DFT results

Formula & Space group & Case & Functional & Remark & Result \\
\hline
H$_{2}$* on rutile SnO$_{2}$(110) fluorinated with 4.7 on-top and 4.7 bridging F per nm² & - & coverage 0.78 per nm², intact & r2SCAN+rVV10 & - & d$_{min}$(H_ads···F_surf), nonbonded 2.71 Å; largest H-H bond length change upon adsorption 0.003 Å \\
p(2×2) buckled-dimer reconstruction of clean Si(100) & - & band of the Hf-N stretch of N bonded to two C and Hf (mixed with the symmetric Hf-C stretch of CH bonded to two C and Hf; the lower in wavenumber of 2 such; one mode per cell) at the reacting site after the step HfCp(NMe2)3 → Hf(C5H5)(NMe2)2* + NMe2*, 1.2 nm² cell & rev-vdW-DF2 & not checked against measurements; the product may have lower forms & absolute IR intensity A per cell (E-field perpendicular to the surface) 0.7 km/mol \\
amorphous In-Ga-Zn oxide (In:Ga:Zn = 5:1:6) & - & O atom (bonded to 2 In and 1 Zn; to 3 In and 1 Zn without the defect; 2.69 Å from the defect) at an O vacancy holding one H (charge +1; as H on metal; the missing O was bonded to 2 In and 1 Ga; nearest metals Ga at 1.8 Å, In at 2.5 Å, In at 2.5 Å, Zn at 3.2 Å and In at 3.6 Å) & LAK on r2SCAN geometries & such values missed their lab check; a learned potential made the glass & C_Q (e²qQ/h) of ¹⁷O 4.84 MHz \\
cubic Cu (copper) & #225 & Zn impurity on the (111) surface, unreconstructed, with the B step (close-packed, with a triangular microfacet), on the vicinal (332) surface with terraces 11.7 Å wide, one Zn per 7.6 Å of step & DFT-PBEsol & the same calculation in r2SCAN+rVV10 missed its lab check; sensitive to the k-mesh & E$_{terrace}$ − E$_{step}$ (total energies at the most stable site of each kind, positive if the step is preferred) 0.08 eV; change in step energy per unit length on moving Zn from the terrace to the step -11 meV/Å; log10 of the step-to-terrace site occupancy ratio (most stable site of each, dilute Boltzmann estimate at 25 °C) 1.4; log10 of the step-to-terrace site occupancy ratio (most stable site of each, dilute Boltzmann estimate at 200 °C) 0.9; log10 of the step-to-terrace site occupancy ratio (most stable site of each, dilute Boltzmann estimate at 400 °C) 0.6 \\
orthorhombic Ca2 Cd1 Pt2 & #71 & averaged over orientations, single crystal with fully diffuse surfaces & RPBE + a Boltzmann size-effect model & not checked against measurements; its bulk resistivity comes from a calculation that missed its lab check & resistivity of a 5 nm wide square wire at 295 K 43.5 μΩ cm; resistivity of a 10 nm wide square wire at 295 K 27.0 μΩ cm; resistivity of a 20 nm wide square wire at 295 K 18.7 μΩ cm; resistivity of a 50 nm wide square wire at 295 K 13.7 μΩ cm \\
Pd substituting for one Ir atom 4.6 Å beneath the stepped Ir(211) surface & - & - & BEEF-vdW on rescaled rev-vdW-DF2 geometries & the same calculation in rev-vdW-DF2 missed its lab check on pure metals & reaction energy ΔE for host + Pd(s) → Pd-substituted host + Ir(s) 0.51 eV \\
planar-constrained hexagonal h-GaN with 16.7% of the cations replaced by Be and 16.7% by Ti & - & stress-free, one quasi-random Ga32Be8Ti8N48 cell & HSE06 on r2SCAN+rVV10 geometries & this method missed its lab check & calculated bandgap energy (counting any defect levels) 1.9 eV \\
TaN & P-6m2 & cleavage through a sheet of V on Ta sites in the (10-10) plane, WC-type structure, 2.95 V per nm² or 1 per 4 primitive cells of the plane, neutral cell, cut between atomic planes 1.70 Å apart, with N outermost on one side and Ta on the other & PBEsol on rescaled r2SCAN geometries & not checked against measurements; may be of another magnetic state & W$_{sep}$(with V) − W$_{sep}$(pure) per V atom for rigid cleavage -0.44 eV; peak cohesive stress in unrelaxed cleavage, approximated by the stress at r2SCAN's peak-stress opening 59.5 GPa; estimated change in peak cohesive stress (σ$_{max}$ − σ$_{max}$,pure)/σ$_{max}$,pure at the r2SCAN peak-traction opening -5.5 % \\